formula, space group, case, functional, atomic volume [Å³ per atom]
BeZn₂Te₃, "P3m1, #156", under an applied pressure of 1 GPa, HSE06, 26